* clean RuAl(110) surface, surface Ru atom (bonded to 6 Al and 4 Ru, and to F of the adsorbate; level with the adsorbate-free surface's top heavy atom) beside reacted XeF2 (split into Xe (on Ru), F (on Al) and F (on Al and Ru)), coverage 1.00 per nm²: RPBE ΔSCF on r2SCAN+rVV10 geometries (remark: its lab check passed, but had no case like this; its calibration, in a metal, may not carry over; other products may be lower) core-level Ru 3d5/2 binding energy (from the Fermi level, calibrated to one measured line) 278.56 eV
* anatase titanium dioxide, Fe_Ti, charge 0, spin 2, about D2d symmetry: r2SCAN on HSE06 geometries net spin on all the Fe atoms 3.39 electrons, net spin on all the O atoms 0.49 electrons, net spin on all the Ti atoms 0.12 electrons
* clean (111) surface of copper, reaction [C6H13S]* + Ru(tmm)(CO)3 → [C6H13S]Ru(tmm)(CO)2* + CO (Ru(tmm)(CO)3 = tricarbonyl(trimethylenemethane)ruthenium) at a full inhibitor layer of hexanethiol (bound by HexSH → C6H13S* + ½ H2; 6.1 per nm²), less one molecule per cell,, 1.48 nm² cell: rev-vdW-DF2//r2SCAN+rVV10 (remark: not checked against measurements; a structure isn't fully relaxed; from a constrained structure, not a true saddle) transition-state energy (relative to the separated reactants) 3.14 eV, activation barrier (from the adsorbed state) 3.63 eV
* gas-phase reaction AlF3(NH2Me) → AlF3 + MeNH2: a collision-limit estimate on PBE0-D3(BJ) (remark: not checked against measurements) log10 of an upper bound on the high-pressure rate constant in s⁻¹ (200 °C) -2.1, log10 of an upper bound on the high-pressure rate constant in s⁻¹ (300 °C) 1.3, log10 of an upper bound on the high-pressure rate constant in s⁻¹ (400 °C) 3.8
* monoclinic HfO2 (P21/c), Ti on Hf's site next to a vacancy of O, charge -2, spin 1, on the O site with 4 Hf at a mean 2.20 Å, about C1 symmetry, nucleus: Ti with 6 O at 2.13 to 2.29 Å, part of the defect and with the most spin: r2SCAN on HSE06 geometries (remark: transition-metal guests' couplings missed their lab check; much of the isotropic part may be the PAW potential's error; the orbital term is left out, and may be large; in a test radical the isotropic part was over 25% off the all-electron value) isotropic ⁴⁷Ti hyperfine coupling a 7.84 MHz
* hexafluorobutadiene adsorbed on bare amorphous InGaZnO4, coverage 0.86 per nm², intact: r2SCAN+rVV10 (remark: one small patch, and a learned potential made the glass; a bond of the surface opens) deformation energy of the surface 6.08 eV, deformation energy of the adsorbate 7.37 eV, interaction energy of the deformed adsorbate and surface -16.72 eV, nonlocal dispersion term of the adsorption energy -0.58 eV
* rutile-type TiO₂ with 2 substitutional Sc on the Ti sublattice and 1 vacancy on the O sublattice per 12-formula-unit cell, lowest arrangement found, stress-free, space group Pm, the ideal rutile cell's axes a ≤ b: DFT-PBEsol (remark: not checked against measurements; the rutile cell can't hold a distortion that may lower it; undoped rutile TiO2 comes out much too soft; includes local shifts around the defects) mean polar displacement of Ti along a 0.036 Å, mean polar displacement of Ti along b 0.036 Å, mean polar displacement of Ti along c 0.017 Å
* Ru₂Al₃ (I4/mmm, #139), Vac_Al, the 2a Al site: LAK + defect scattering theory (remark: not checked against measurements) residual resistivity in the dilute limit (averaged over directions) 28.5 μΩ cm per at.%
* amorphous SiOCN containing 11 atomic percent hydrogen (modeled as Si₄₀O₄₀N₁₈C₁₀H₁₄), reaction Si-C + H2 → Si-H + H-C of one molecule with one Si-C bond, lowest found in a search over such bonds: r2SCAN+rVV10 (remark: this method missed its lab check on reaction energies; the glass is a bond-switching model) reaction energy (from the free gas and the empty glass, negative if favourable) -2.11 eV
* the gas-phase reaction Mo(OMe)5 → MoH(OMe)4 + HCHO: transition-state theory on ωB97M-V//PBE0-D3(BJ) (remark: not checked against measurements; the saddle lies below the separated products) log10 of the high-pressure rate constant in s⁻¹ (200 °C) -7.4, log10 of the high-pressure rate constant in s⁻¹ (300 °C) -3.8, log10 of the high-pressure rate constant in s⁻¹ (400 °C) -1.3
* diamond-cubic Ge (Fd-3m), interstitial B: DFT-r2SCAN (remark: the guest may have taken a host atom's site) Bader charge of the B atom (defect charge +1) -0.48 e
* gaseous SnH2(vinyl), name: dihydrido(vinyl)tin: ωB97X-D3(BJ) zero-point energy 1.481 eV, lowest harmonic wavenumber 125 cm-1, highest harmonic wavenumber 3213 cm-1